r2SCAN predicts that In substituting for Y in Y2BiO2 (I4/mmm) (1 in 10) has a density of states within about 0.4 eV of the Fermi energy of 0.128 states/eV per atom.
SOGGA gives Te incorporated on the Br sublattice in AuCuRb$_{2}$Cl$_{2}$Br$_{4}$ (#139) (1 out of 12) a computed largest energy gap near the Fermi level of 0.630 eV and a computed occupied-unoccupied gap of 0.000 eV.
LAK predicts that a (100) slab of LaBS$_{3}$ (#11) (20.1 Å thick film) has an ionization energy of 5.9 eV.
r2SCAN predicts that a (11$\bar{2}$0) slab of silver monochloride (#160) (4.2 Å thick film) has a surface formation energy of 0.1 J m-2.
r2SCAN predicts that the (110) surface of TaFeRhZn (F-43m) (8.5 Å film) has a total magnetic moment per atom of 0.3 μ_B/atom.
PBEsol gives a (10$\bar{1}$0) slab of Fe$_{3}$Sc$_{2}$Si (#194) (12.7 Å thick film) a total magnetic moment per atom of 0.7 μ_B/atom.
r2SCAN predicts that a (11$\bar{2}$0) slab of ZrAg$_{2}$Cl$_{6}$ (#148) (9.9 Å thick film) has a computed band gap of 2.8 eV.
PBEsol gives Zn$_{8}$AuCuHf$_{2}$ (#71) a formation enthalpy of -0.2 eV atom⁻¹.
LDA gives Ge incorporated on the Al sublattice in AlNb$_{4}$C$_{2}$P (#187) (1 out of 4) a density of states within about 0.4 eV of the Fermi energy of 0.395 states/eV per atom.
HSE06+D3 gives a two-dimensional crystal of PoHgSe$_{2}$ (#12) (layer number N = 1) an avg. NN distance r$_{NN}$ of 2.565 Å, a z$_{max}$ − z$_{min}$ of the atomic positions of 3.009 Å, a lattice parameter a of 4.067 Å and a cell length b of 6.692 Å.
LDA gives Fe incorporated on the Zn sublattice (next to 1 Se and 3 Te) in Zn$_{3}$MgSe$_{2}$Te$_{2}$ (#156) (1 out of 12) (remark: doubtful: it includes the strain energy of another functional's geometry) a substitution energy E$_{sub}$ of 1.9 eV.
r2SCAN gives a (110) slab of Cu$_{2}$Ti$_{3}$ (#139) (8.7 Å thick film) an avg. NN distance r$_{NN}$ of 2.557 Å, a geometric slab thickness excluding atomic radii of 6.488 Å and a minimum nearest-neighbour distance of 2.504 Å.